Calculated properties

Q: What does PET-OMat-S (machine-learned potential) give for a neutral selenium vacancy defect (VSe) (site 2 of 4) in trigonal PtSeTe [P3m1] (36-atom simulation cell, with respect to the elemental phases) (remark: doubtful: it includes the strain energy of another functional's geometry)?
A: The formation energy E_f is 1.63 eV.

Task: estimate the r2SCAN result for W3MoSi2C6 [P3m1].
Answer: D(E) averaged from about 0.4 eV below to about 0.4 eV above E_F 0.465 states/eV per atom

Q: What does MVS give for a neutral Ca-on-Au antisite in CaAuCu4 [F-43m] (24-atom cell)?
A: The D(E) averaged from about 0.4 eV below to about 0.4 eV above E_F is 0.411 states/eV per atom.

Task: estimate the PBEsol result for monoclinic Fe2Nb2O7 [C2/m].
Answer: heat of formation -1.98 eV per atom

Q: What does optB86b-vdW give for Cu substituting for Ge in L12 Ni3Ge [Pm-3m] (1 in 8) (remark: doubtful: it includes the strain energy of another functional's geometry)?
A: The substitutional energy is 1.67 eV.

Task: estimate the MACE-MPA-0 (machine-learned potential) result for rhombohedral Zr4CuC2N [R-3m] (remark: without LO-TO splitting).
Answer: highest phonon wavenumber at q = 0 (without LO–TO splitting) 539 cm-1

Task: estimate the MS0 result for neutral germanium on the cobalt site (GeCo) (6-fold site) in cubic Zr4Co7Ge6 [Im-3m] (supercell size: 34 atoms).
Answer: D(E) averaged from about 0.4 eV below to about 0.4 eV above E_F 0.686 states/eV per atom

Q: What does r2SCAN+D3(BJ) give for neutral tellurium on the selenium site (TeSe) (site 4 of 7) in monoclinic W3MoSe7Te [Pm] (supercell size: 24 atoms)?
A: The mean outward displacement of first-shell atoms from the defect site is 0.035 Å and the displacement d_max of the most displaced host atom is 0.038 Å.